Simulation summary

1. H-terminated Si(111) (one H per surface Si atom), etch step (*Si)2SiI2 → the surface without it + SiI2(g) (SiI2 leaving; once the site has reacted with 1 HI), 1.15 nm² cell: transition-state theory on r2SCAN+rVV10 (remark: this method missed its lab check on barriers; the products lie above the transition state; the saddle may be that of another motion) common logarithm of the barrier-crossing rate coefficient in s⁻¹ at 25 °C -26.3, common logarithm of the barrier-crossing rate coefficient in s⁻¹ at 250 °C -9.0, common logarithm of the barrier-crossing rate coefficient in s⁻¹ at 600 °C 0.2
2. β-Si3N4(0001) with NH2 and NH coverages of 6.0 and 6.0 nm⁻², etch step (*N)2(*NH)HfF + HF(g) + H2O(g) → (*N)2HfF2···*NH2 + H2O(g) (HF adding across the Hf-N back bond (to *NH), with H2O as the proton's relay; Hf in place of the reacting Si atom; the site also has a dative bond to *NH), 1.50 nm² cell: transition-state theory on r2SCAN+rVV10 (remark: this method missed its lab check on barriers) log10(k/s⁻¹) for barrier crossing from the adsorbed state at 25 °C 2.6, log10(k/s⁻¹) for barrier crossing from the adsorbed state at 250 °C 7.2, log10(k/s⁻¹) for barrier crossing from the adsorbed state at 600 °C 9.6
3. otherwise Cl-covered Ge(001)-2×1, reaction AsH2C(CH3)3(g) → AsHC(CH3)3* + H* (dissociative adsorption) at the two atoms of one dimer (bare Ge and bare Ge), 2.56 nm² cell: transition-state theory on HSE06-D3(BJ)//r2SCAN+rVV10 with a ωB97M-V cluster correction (remark: r2SCAN+rVV10 missed its lab check on barriers) log10(k/s⁻¹) from the adsorbed state at 300 °C 1.0, log10(k/s⁻¹) from the adsorbed state at 400 °C 2.7, log10(k/s⁻¹) from the adsorbed state at 500 °C 4.1
4. otherwise clean Si0.5Ge0.5(001)-2×1 with its in-plane lattice constant fixed to that of Si (strain −2.0%), reaction SiCl2* → SiCl* + Cl* (decomposition of an adsorbed fragment; the group's Cl moves to a surface Si atom that is two bonds from its site) bridging the two atoms of one dimer (Si and Si), 2.36 nm² cell: transition-state theory on rev-vdW-DF2//r2SCAN+rVV10 (remark: r2SCAN+rVV10 missed its lab check on barriers; may be too high, as neighbouring dimers tilt alike at a saddle; one random arrangement of the alloy) lg(k/s⁻¹) at 400 °C 10.1, lg(k/s⁻¹) at 600 °C 10.7, lg(k/s⁻¹) at 800 °C 11.1, lg(k/s⁻¹) at 1000 °C 11.3
5. hydroxylated α-Al2O3(1-102) with 4.1 terminal and 4.1 bridging OH per nm², etch step *Al + *OH + HF(g) + HF(g) → *Al-F + HF(g) + H2O(g) (HF turning OH into H2O, with a second HF as the proton's relay), 1.22 nm² cell: transition-state theory on r2SCAN+rVV10 (remark: not checked against measurements; a higher saddle may lie on the way; a lower path may exist; the products lie above the transition state; the saddle covers only a later part of the step) log10(k/s⁻¹) for barrier crossing from the start of the reaction path at 25 °C 2.2, log10(k/s⁻¹) for barrier crossing from the start of the reaction path at 250 °C 6.9, log10(k/s⁻¹) for barrier crossing from the start of the reaction path at 600 °C 9.5
6. ZnF2(110) with a single ZnF2 unit added, ligand transfer F* + SiCl4 → Cl* + SiFCl3, which hands Cl to the added Zn atom (originally bonded to 5 F), 1.65 nm² cell: transition-state theory on r2SCAN+rVV10 (remark: this method missed its lab check on barriers; a barrierless path may exist; the products lie above the transition state) log10(k/s⁻¹) from the adsorbed state at 150 °C 10.0, log10(k/s⁻¹) from the adsorbed state at 250 °C 10.4, log10(k/s⁻¹) from the adsorbed state at 350 °C 10.7
7. amorphous Si2N2O with 1.7 NH2, 3.4 OH and 3.4 NH per nm², etch step (*NH)2(*O)Si(OH) + HF(g) + HF(g) → (*NH)2SiF(OH) + *OH + HF(g) (HF breaking the Si-O back bond, with a second HF as the proton's relay), at the Si that starts bonded to O at 1.62, O at 1.66, N at 1.70 and N at 1.73 Å, whose 1.66 Å bond breaks, 1.18 nm² cell: transition-state theory on HSE06-D3(BJ)//r2SCAN+rVV10 (remark: r2SCAN+rVV10 missed its lab check on barriers; a higher saddle may lie on the way; a lower path may exist; its edge-sharing tetrahedra may be unusually reactive; one patch of a glass that a learned potential made; one site of one small amorphous model; the surface is metastable, as it has a lower form) log10(k/s⁻¹) for barrier crossing from the adsorbed state at 25 °C -35.7, log10(k/s⁻¹) for barrier crossing from the adsorbed state at 250 °C -15.0, log10(k/s⁻¹) for barrier crossing from the adsorbed state at 600 °C -3.9
8. α-cristobalite SiO2(101) with 4.9 single silanols per nm², reaction OH* + AcOH → OAc* + H2O (surface group's replacement), 1.63 nm² cell: transition-state theory on RPBE//r2SCAN+rVV10 (remark: not checked against measurements) log10(k/s⁻¹) from the adsorbed state at 300 °C -0.7, log10(k/s⁻¹) from the adsorbed state at 400 °C 1.2
9. hydroxylated monoclinic HfO2(-111) with 2.3 terminal and 2.3 bridging OH/nm², reaction O-H* + Mn(EtCp)2 → O-Mn(EtCp)* + EtCpH (first ligand exchange), 1.31 nm² cell: transition-state theory on ωB97M-V//r2SCAN+rVV10 (remark: r2SCAN+rVV10 missed its lab check on barriers; a lower path may exist; crowded by its periodic images) log10(k/s⁻¹) from the adsorbed state at 100 °C 3.9, log10(k/s⁻¹) from the adsorbed state at 200 °C 5.9, log10(k/s⁻¹) from the adsorbed state at 300 °C 7.2, log10(k/s⁻¹) from the adsorbed state at 400 °C 8.1
10. GaN(0001), with OH on three in four of the top Ga atoms and H2O on the rest, reaction O-H* + Si2Cl6 → O-Si(SiCl3)Cl2* + HCl (first ligand exchange; SiCl3 = trichlorosilyl), 1.05 nm² cell: transition-state theory on ωB97M-V//r2SCAN+rVV10 (remark: r2SCAN+rVV10 missed its lab check on barriers; a more strongly bound state lies off this path; other bonds change too; the polar slab has an unscreened field) log10(k/s⁻¹) from the adsorbed state at 100 °C 7.0, log10(k/s⁻¹) from the adsorbed state at 200 °C 8.6, log10(k/s⁻¹) from the adsorbed state at 300 °C 9.6, log10(k/s⁻¹) from the adsorbed state at 400 °C 10.4
11. a-InGaZnO4 surface with an areal OH density of 6.9 × 10¹⁴ cm⁻², reaction O-H* + Sn(tBu)(NMe2)3 → O-Sn(tBu)(NMe2)2* + HNMe2 (first ligand exchange), 1.16 nm² cell: transition-state theory on HSE06-D3(BJ)//r2SCAN+rVV10 (remark: r2SCAN+rVV10 missed its lab check on barriers; a barrierless path may exist; one patch of a glass that a learned potential made) log10(k/s⁻¹) from the adsorbed state at 100 °C 9.1, log10(k/s⁻¹) from the adsorbed state at 200 °C 9.9, log10(k/s⁻¹) from the adsorbed state at 300 °C 10.5, log10(k/s⁻¹) from the adsorbed state at 400 °C 10.8
12. GaAs(111)A-2×2, otherwise clean, reaction AsH2C(CH3)3(g) + CH3* → AsHC(CH3)3* + CH4(g) (exchange with a surface group; the molecule's H atom bonds to the surface group's C atom, and the rest of the molecule stays on the surface) at a surface Ga atom, a neighbouring As bears H, 1.66 nm² cell: transition-state theory on rev-vdW-DF2//r2SCAN+rVV10 (remark: not checked against measurements) log10(k/s⁻¹) from the adsorbed state at 400 °C 4.9, log10(k/s⁻¹) from the adsorbed state at 550 °C 6.2, log10(k/s⁻¹) from the adsorbed state at 700 °C 7.2
13. AlN(10-10), with one NH2 on each top Al and one H on each top N, reaction N-H* + AlH3(NMe3) → N-AlH2(NMe3)* + H2 (first ligand exchange), 0.93 nm² cell: transition-state theory on rev-vdW-DF2//r2SCAN+rVV10 (remark: r2SCAN+rVV10 missed its lab check on barriers; a higher saddle may lie on the way; a lower path may exist) log10(k/s⁻¹) from the adsorbed state at 100 °C 0.7, log10(k/s⁻¹) from the adsorbed state at 200 °C 3.2, log10(k/s⁻¹) from the adsorbed state at 300 °C 4.9, log10(k/s⁻¹) from the adsorbed state at 400 °C 6.0
14. bare Au(111) surface, reaction H2O → OH* + H* (dissociative adsorption), 1.16 nm² cell: transition-state theory on r2SCAN+rVV10 (remark: this method missed its lab check on barriers) log10(k/s⁻¹) from the adsorbed state at 300 °C -3.2, log10(k/s⁻¹) from the adsorbed state at 400 °C -1.1
15. hydroxylated rutile-phase SnO2(110) bearing 4.7 terminal and 4.7 bridging OH groups per nm², reaction O-H* + O-Sn(OMe)3* → (O)2Sn(OMe)2* + MeOH (later ligand exchange; following O-H* + Sn(OMe)4 → O-Sn(OMe)3* + MeOH; the grafted Sn is bonded to one O and one OH of the surface), 1.29 nm² cell: transition-state theory on r2SCAN+rVV10 (remark: this method missed its lab check on barriers; a lower path may exist; sensitive to the slab's thickness; the products lie above the transition state; the starting surface has a lower form) lg(k/s⁻¹) at 100 °C 7.0, lg(k/s⁻¹) at 200 °C 8.2, lg(k/s⁻¹) at 300 °C 9.0, lg(k/s⁻¹) at 400 °C 9.5
16. bare Ta(110) surface, reaction Et* → CH2=CH2* + H* (ligand's decomposition on a metal; following C2H6 → Et* + H), 1.23 nm² cell: transition-state theory on r2SCAN+rVV10 lg(k/s⁻¹) at 100 °C 10.5, lg(k/s⁻¹) at 200 °C 11.1, lg(k/s⁻¹) at 300 °C 11.5, lg(k/s⁻¹) at 400 °C 11.7
17. MgCl2(10-14), ligand transfer Cl* + Hacnac → acnac* + HCl (acnac = 4-iminopent-2-en-2-olate), which hands acnac to a top Mg atom (originally bonded to 5 Cl), 1.56 nm² cell: transition-state theory on rev-vdW-DF2//r2SCAN+rVV10 (remark: r2SCAN+rVV10 missed its lab check on barriers; the products lie above the transition state) log10(k/s⁻¹) from the adsorbed state at 150 °C -5.2, log10(k/s⁻¹) from the adsorbed state at 250 °C -1.6, log10(k/s⁻¹) from the adsorbed state at 350 °C 0.9
18. hydroxylated bixbyite In2O3(111) (3.4 bridging OH nm⁻²), reaction O-H* + In(EtCp) → O-In* + EtCpH (first ligand exchange), 1.78 nm² cell: transition-state theory on RPBE//r2SCAN+rVV10 (remark: r2SCAN+rVV10 missed its lab check on barriers; a higher saddle may lie on the way) log10(k/s⁻¹) from the adsorbed state at 100 °C -7.0, log10(k/s⁻¹) from the adsorbed state at 200 °C -2.8, log10(k/s⁻¹) from the adsorbed state at 300 °C 0.0, log10(k/s⁻¹) from the adsorbed state at 400 °C 1.9
19. hydroxylated anatase TiO2(001) with 4.7 terminal OH/nm², reaction OH* + EtOH → OEt* + H2O (surface group's replacement), 1.28 nm² cell: transition-state theory on rev-vdW-DF2//r2SCAN+rVV10 (remark: not checked against measurements; the products lie above the transition state) log10(k/s⁻¹) from the adsorbed state at 300 °C 8.9, log10(k/s⁻¹) from the adsorbed state at 400 °C 9.5
20. otherwise unpassivated GaSb(110) surface, reaction CH3* → CH2* + H* (decomposition of an adsorbed fragment; the group's H moves to a surface Ga atom that is two bonds from its site, and its C atom bonds to a surface Sb atom that is bonded to its site) at two bonded surface atoms (Ga-CH3 and Sb-H), 1.58 nm² cell: transition-state theory on RPBE//r2SCAN+rVV10 (remark: r2SCAN+rVV10 missed its lab check on barriers; a structure isn't fully relaxed) lg(k/s⁻¹) at 400 °C -9.5, lg(k/s⁻¹) at 550 °C -5.4, lg(k/s⁻¹) at 700 °C -2.5
21. clean (110) face of InAs, reaction Bi (adatom) + As (top layer) → Bi (top layer) + As (adatom) (an adatom's exchange into the top layer), 1.57 nm² cell: transition-state theory on HSE06-D3(BJ)//r2SCAN+rVV10 (remark: not checked against measurements) lg(k/s⁻¹) at 400 °C 6.0, lg(k/s⁻¹) at 550 °C 7.2, lg(k/s⁻¹) at 700 °C 8.0